First-principles data

We ran DD-PBE0 on HSE06 geometries on Cd_Hf in monoclinic HfO2 in P2_1/c (charge -1, spin 1/2, about C1 symmetry, nucleus: O with 2 Hf at 1.98 to 2.04 Å and 1 Cd at 2.15 Å, 2.76 Å from the atom with the most spin) (remark: this charge is never the stable one) and found that its a_iso(¹⁷O) is -11.5 MHz, its axial component of the ¹⁷O hyperfine tensor, (A∥ − A_iso)/2 is -7.15 MHz, its e²qQ/h for ¹⁷O is -1.61 MHz and its site spin magnetisation (Voronoi-cell integration) is 0.041 electrons. We ran r²SCAN ΔSCF on r²SCAN+rVV10 geometries on an F atom (bonded to C; one of 2 alike) of intact adsorbed CF2 on clean α-Al2O3(0001) (coverage 0.73 per nm²) (remark: not checked against measurements; at best metastable, as a reacted form is lower; less sure, as electrons probably drifted into a level that the hole pulls down) and found that its F 1s XPS chemical shift referenced to the F atom bonded to C in the free CF2 molecule is -1.88 eV and its F 1s core-level shift minus its initial-state part, relative to F bonded to C in gas-phase CF2 is -1.75 eV. When the reaction O-H* + O-La(OH)2* → (O)2La(OH)* + H2O (condensation; following O-H* + LaCp3 → O-La(C5H5)2* + CpH and then O-La(C5H5)2* + H2O → O-La(C5H5)(OH)* + CpH and then O-La(C5H5)(OH)* + H2O → O-La(OH)2* + CpH; the grafted La is bonded to two O and three OH of the surface) on a-SiO2 slab with a surface OH concentration of 4.1 per nm² (1.45 nm² cell) is calculated with HSE06-D3(BJ)//r²SCAN+rVV10 with a ωB97M-V cluster correction (remark: not checked against measurements; one patch of a glass that a learned potential made; other bonds change too; the initial surface has a lower form), the energy of reaction including desorption of the gaseous product is 0.36 eV and the reaction energy to the bound products, pre-desorption is -0.58 eV. We ran TASK on substitutional B on the Si site with added H near the HfO2/Si(001) interface (8.6 Å into the Si from interface 1, the upper (001) face of Si against HfO2) (remark: one site in one model; shallow levels aren't counted) and found that its q for all EF within the Si band gap is 0.00 e. We ran PW6B95-D3(BJ)//ωB97X-D3(BJ) on the gas-phase chlorination of allyl(dicarbonyl)cyclopentadienylmolybdenum by Al(CH3)2Cl, giving dicarbonylchlorido(cyclopentadienyl)molybdenum and Al(CH2CHCH2)(CH3)2 (remark: not checked against measurements; one step's saddle wasn't found in DFT) and found that its 298 K enthalpy of the transition structure for elementary step 1 of 2 on the singlet PES relative to infinitely separated reactants is 90.3 kJ mol⁻¹. When (CH3)2NNH2 on Mo(110) with 10.7 preadsorbed NH per nm² (1.12 nm² cell) is calculated with optB88-vdW//rev-vdW-DF2 (remark: the same calculation in rev-vdW-DF2 missed its lab check on clean surfaces), the binding energy to the surface (negative if bound) is -0.73 eV. When a Cl atom (bonded to Hf; one of 4 alike) of intact adsorbed HfCl4 on a-Si3N4 with 4.3 F/nm² and 4.3 NH/nm² (coverage 0.86 per nm²) is calculated with HSE06 ΔSCF on r²SCAN+rVV10 geometries (remark: not checked against measurements; one small patch, and a learned potential made the glass; the surface is metastable, as it has a lower form), the Cl 2p3/2 XPS chemical shift referenced to the Cl atom bonded to Hf in the free HfCl4 molecule is -2.22 eV. When the Ga_Zr–Ta_Zr pair in monoclinic ZrO2 (charge 0) is calculated with r²SCAN, the Bader charge of one O atom 1.0 Å from the defect center is -1.27 e, the Bader charge of one O atom 1.6 Å from the defect center is -1.27 e, the O QTAIM charge (single atom, 2.5 Å from the defect centre, lower-valued of 2 site types there) is -1.34 e, the O QTAIM charge (single atom, 2.5 Å from the defect centre, higher-valued of 2 site types there) is -1.26 e, the Bader charge of one O atom 2.7 Å from the defect center is -1.35 e and the Bader charge of one O atom 2.9 Å from the defect center is -1.34 e. We ran HISS on N_O-H complex near the a-SiO2/a-InGaZnO4 interface (6.3 Å into the amorphous InGaZnO4 from interface 2) (remark: one site in one model; the glass itself may hold the carrier; an unsure charge correction; the same calculation in HSE06 missed its lab check) and found that its (+2/0) charge transition level above the VBM of amorphous InGaZnO4 is 2.70 eV. We ran r²SCAN on an O atom (bonded to 3 Ga; 3.20 Å from the defect) at an O vacancy (charge 0; the missing O was bonded to 3 Ga; nearest metals Ga at 1.4 Å, Ga at 1.7 Å, Ga at 2.3 Å, Ga at 3.0 Å and Ga at 3.6 Å) in am-Ga2O3 (remark: such values missed their lab check; a learned potential made the glass) and found that its C_Q(¹⁷O) is 5.04 MHz and its electric field gradient asymmetry parameter is 0.50. When In_P in ZB InP (charge -1, spin 1/2, about Cs symmetry, nucleus: In with 3 P at 2.58 Å and 1 In at 2.63 Å, 2.63 Å from the atom with the most spin) is calculated with PBEsol on HSE06 geometries, the site spin magnetisation (Voronoi-cell integration) is 0.006 electrons. When an O atom (neighbours Ga at 1.85 Å (which has 3 O), Zn at 1.91 Å (3 O), Zn at 1.98 Å (4 O); 2.87 Å from the defect) at an O vacancy holding one H (charge 0; as H on metal; the missing O was bonded to 2 Ga and 2 Zn; nearest metals Zn at 1.7 Å, Zn at 2.0 Å, Ga at 2.2 Å, Ga at 2.4 Å and Zn at 3.4 Å) in amorphous InGaZnO4 is calculated with HSE06 on r²SCAN geometries (remark: a learned potential made the glass; this form is never the stable one in HSE06), the Ns↑ − Ns↓ in the atom's PAW sphere is 0.006 electrons and the atomic p spin population (PAW sphere) is 0.054 electrons. When a free-standing [10-10] NW (diameter 0.78 nm) of Ti in P6_3/mmc (14 atoms per repeat, 300 K, current along the wire) is calculated with RPBE on rescaled r²SCAN geometries (remark: not checked against measurements; partly reconstructed from the ideal cut; a lower magnetic state may have been missed; functionals differ widely on its moments), the ballistic Landauer conductance at μ − EF = -0.2 eV is 7.35 G₀, the ballistic Landauer conductance at μ − EF = -0.1 eV is 5.26 G₀, the ballistic Landauer conductance at μ − EF = +0.1 eV is 6.16 G₀ and the ballistic Landauer conductance at μ − EF = +0.2 eV is 6.01 G₀. When a surface Co atom (bonded to 9 Co, and to I of the adsorbate; 0.1 Å above the adsorbate-free surface's top heavy atom; one of 4 alike) beside intact adsorbed SiH2I2 on adsorbate-free Co(0001) (coverage 1.19 per nm²) is calculated with PBEsol ΔSCF on r²SCAN+rVV10 geometries (remark: its lab check passed, but had no case like this; at best metastable, as a reacted form is lower; about the mean of a spin-split line), the Co 2p3/2 binding energy shift relative to the substrate peak is -0.19 eV. We ran r²SCAN+rVV10//rev-vdW-DF2 on the dissociation of adsorbed SiH2F into adsorbed SiHF and H on the Co/Si-terminated CoSi2(110) surface (remark: not checked against measurements) and found that its energy change of the surface reaction, each species adsorbed on its own is 0.03 eV. When the reaction Al(N(CH3)2)2I* → Al(N(CH3)2)2* + I* on Al/Cu-terminated θ-CuAl2(101) is calculated with r²SCAN+rVV10//rev-vdW-DF2 (remark: this method puts whole depositions too far uphill), the energy change of the surface reaction, each species adsorbed on its own is 0.17 eV. When an O atom (bonded to 2 In and 1 Ga; 3.09 Å from the defect) at interstitial H (charge +1; as a hydroxyl; nearest metals Ga at 2.5 Å, In at 2.6 Å, Ga at 2.7 Å, In at 2.9 Å and Ga at 2.9 Å) in amorphous In-Ga-Zn-O (In:Ga:Zn = 2:3:1) is calculated with r²SCAN (remark: not checked against measurements; a learned potential made the glass; without the cell's charged background, about 0.2 eV higher per unit of positive charge; with the core hole its sign may differ), the initial-state chemical shift of the O 1s binding energy from its mean in the defect-free film is -0.22 eV and the O 1s binding energy shift without final-state effects, relative to the same atom in the absence of the defect is -0.01 eV. When solid Cr(C10H12O2)(CO)3 (C10H12O2 has SMILES CC1(c2ccccc2)OCCO1) (molecular crystal, space group P-1, 2 formula units per primitive cell) is calculated with r²SCAN+rVV10//rev-vdW-DF2 (remark: the same calculation in rev-vdW-DF2 missed its lab check on differences between like compounds; melting and decomposition are ignored), the log10(p_vap/Pa) at 25 °C is -4.5, the log10(p_vap/Pa) at 75 °C is -1.4, the log10(p_vap/Pa) at 125 °C is 0.9, the log10(p_vap/Pa) at 175 °C is 2.7 and the solid–vapour equilibrium temperature at 1 Torr is 430 K. We ran HSE06 on r²SCAN geometries on an O atom (bonded to 2 Ga; to 1 In and 2 Ga without the defect; 1.42 Å from the defect) at an O vacancy (charge +2; the missing O was bonded to 3 Ga; nearest metals Ga at 1.9 Å, Ga at 2.2 Å, Ga at 2.8 Å, Ga at 3.0 Å and Ga at 3.3 Å) in amorphous In-Ga oxide (In:Ga = 1:5) (remark: such values missed their lab check; a learned potential made the glass; includes a lasting rearrangement of the glass) and found that its C_Q(¹⁷O) is 4.47 MHz. When the defect formed when H substituted on the Al site rearranges in AlNi in Pm-3m is calculated with PBEsol + defect scattering theory (remark: not checked against measurements; a host atom left its site as it relaxed; another form has nearly the same energy), the residual resistivity per atomic percent in the dilute limit is 8.17 μΩ cm per at.%. When V_O–N complex near the a-HfO2/a-Al2O3 interface (0.1 Å into the amorphous Al2O3 from interface 1) is calculated with HISS (remark: one site in one model; includes a wider rearrangement of the stack; not checked against measurements), the nitrogen binding energy (positive when bound, relative to the free atom) for a charge-conserving reaction at q = -1 is 9.22 eV and the detachment energy of nitrogen as a free atom when the Fermi level lies at the conduction band edge of amorphous HfO2 is 9.14 eV. We ran HSE06 ΔSCF on r²SCAN geometries on an O atom (of a hydroxyl; neighbours In at 2.17 Å (which has 5 O), In at 2.33 Å (6 O), In at 2.43 Å (5 O); H at 0.995 Å; 1.0 Å from the defect) at interstitial H (charge -1; as a hydroxyl; nearest metals In at 2.5 Å, In at 2.6 Å, In at 2.8 Å, In at 2.8 Å and In at 3.0 Å) in am-In2O3 (remark: a learned potential made the glass; it may ionize in a larger cell; metals trap two of the electrons, and in HSE06 such forms are almost never as stable as charge +1; includes a lasting rearrangement of the glass; without the cell's charged background, about 0.2 eV higher per unit of positive charge) and found that its O 1s chemical shift in binding energy, referenced to the average of all O sites in the defect-free film is 0.96 eV. When Pb_C in 3C-SiC (charge +3, 3 unpaired electrons, no free-carrier scattering, 1e20 defects/cm³) is calculated with PBEsol (partly with r²SCAN force constants) + T-matrix and Boltzmann transport (remark: the same calculation in r2SCAN missed its lab check on dopants that give free carriers; the defect's scattering is probably a little low; leaves out scattering by the defect's spin or reorientation; from a small supercell, whose images affect the defect strongly), the 200 K lattice thermal conductivity is 161 W/mK, the 400 K lattice thermal conductivity is 120 W/mK and the 600 K lattice thermal conductivity is 94.2 W/mK. We ran r²SCAN on Ni on Ga's site at the threading edge (a-type) dislocation in GaN in P63mc (Burgers vector 1/3⟨11-20⟩, line along [0001], glide plane (1-100), core structure: 8 ring, one defect per 10.4 Å of line) and found that its nearest-neighbor distance of Ni in bulk, q = 0 is 1.94 Å, its Löwdin charge of Ni in the bulk, charge state 0 is 1.37 e, its Hirshfeld moment on the Ni atom in the bulk crystal (q = 0) is 1.85 Bohr magnetons and its relaxation volume in the bulk, charge state 0 is -0.6 Å^3.